{"compound": "Nb₄GePN₂", "space_group": "P6̄m2", "method": "DFT-PBEsol", "elastic stiffness c33 [GPa]": 339.2, "elastic stiffness c44 [GPa]": 158.5, "Poisson's ratio (Voigt–Reuss–Hill average)": 0.305, "polycrystalline P-wave velocity [km s⁻¹]": 6.809, "transverse elastic wave velocity in the polycrystal [km s⁻¹]": 3.606, "elastic Debye temperature θD [K]": 504.1}
{"compound": "PbGe₂", "space_group": "I4₁/amd", "method": "PET-MAD-S 1.6 (machine-learned potential)", "enthalpy of formation [eV atom⁻¹]": 0.18}
{"compound": "CaMgGe", "space_group": "P4/nmm", "method": "DFT-HSE06", "compression modulus [GPa]": 49}
{"compound": "CoAg7", "space_group": "I4/mmm", "method": "DFT-r2SCAN", "remark": "not the ground state", "lowest optical-branch frequency at the BZ center (negative for an imaginary mode) [1/cm]": 80.27}
{"compound": "CsF₂", "space_group": "I4/mmm", "system": "sheared by +1.8% between the [110] and [001] axes", "method": "DFT-r2SCAN", "calculated energy gap [eV]": 0.00}
{"compound": "Mg₄IrCuSn₂", "space_group": "P6̄m2", "method": "DFT-PBEsol", "remark": "without LO-TO splitting", "highest-frequency Γ mode without LO–TO splitting [1/cm]": 295}
{"compound": "LaYMo₂N₆", "space_group": "Pm", "system": "-1.2% strain applied along the [001] axis", "method": "DFT-r2SCAN", "energy difference ΔE with respect to the unstrained lattice [meV atom⁻¹]": 0.784, "σ_uniaxial (tensile > 0) [GPa]": -1.293}
{"compound": "Cs2LiAlCl6", "space_group": "Fm-3m", "method": "r²SCAN+D4", "remark": "without LO-TO splitting", "highest-frequency Γ mode without LO–TO splitting [1/cm]": 332}
{"compound": "NbS₂Cl₂", "space_group": "C2/m", "system": "same cell size and shape as NbSe₂Cl₂", "method": "HSE06+D3(BJ)", "calculated minimum direct energy gap [eV]": 2.411}
{"compound": "HfTe₃", "space_group": "P2₁/m", "method": "HSE12s+SOC", "density of electronic states g(E) within roughly 0.4 eV on either side of the Fermi level [states/eV per atom]": 0.232}
{"compound": "Cd8S6TeSe", "space_group": "Pm", "method": "DFT-PBEsol", "remark": "doubtful", "one-third of the trace of the high-frequency dielectric tensor": 6.824, "static refractive index n(0) averaged over directions": 2.612}
{"compound": "ZnAlAsSe", "space_group": "R3m", "method": "DFT-r2SCAN", "enthalpy of formation [eV atom⁻¹]": -0.74}
{"compound": "CIN", "space_group": "R3m", "system": "under 1 GPa", "method": "vdW-DF2", "calculated minimum direct energy gap [eV]": 4.038}
{"compound": "TaZrMo₄", "space_group": "F4̄3m", "system": "same cell size and shape as HfZrMo₄", "method": "DFT-HSE06", "calculated energy gap [eV]": 0.00}
{"compound": "Zn₃HgW₂O₈", "space_group": "P1", "system": "+1.2% strain applied along the [001] axis", "method": "DFT-HSE06", "calculated minimum direct energy gap [eV]": 2.075}
{"compound": "VWPd₂", "space_group": "Cmmm", "method": "HISS+SOC", "V/N [A^3/atom]": 14.4}
{"compound": "GeSi₅C₆", "space_group": "R3", "method": "DFT-r2SCAN", "V/N [A^3/atom]": 10.6}
{"compound": "CaPd2Au4", "space_group": "I4/mmm", "method": "PET-MAD-S 1.6 (machine-learned potential)", "remark": "without LO-TO splitting", "highest-frequency Γ mode without LO–TO splitting [1/cm]": 213}
{"compound": "Hg₃SeTe₂", "space_group": "I4̄m2", "system": "-0.75% strain applied along the [100] axis", "method": "DFT-r2SCAN", "energy difference ΔE with respect to the unstrained lattice [meV atom⁻¹]": 0.209, "σ_uniaxial (tensile > 0) [GPa]": -0.280}
{"compound": "SnPtS₃Se", "space_group": "C2/m", "method": "revM11", "calculated minimum direct energy gap [eV]": 6.027}
{"compound": "InAu₂Sb", "space_group": "R3̄m", "system": "+1.6% strain applied along the [11̄00] axis", "method": "DFT-r2SCAN", "V/N [A^3/atom]": 22.9}
{"compound": "Si₃Sb₄", "space_group": "Fd3̄m", "method": "DFT (LDA)", "remark": "without LO-TO splitting", "highest-frequency Γ mode without LO–TO splitting [1/cm]": 305}
{"compound": "NbWS₃Te", "space_group": "P3m1", "method": "MS-B86bl", "density of electronic states g(E) within roughly 0.2 eV on either side of the Fermi level [states/eV per atom]": 0.521}
{"compound": "TiNb₂Sb", "space_group": "Ama2", "method": "DFT (LDA)", "density of electronic states g(E) within roughly 0.2 eV on either side of the Fermi level [states/eV per atom]": 1.215}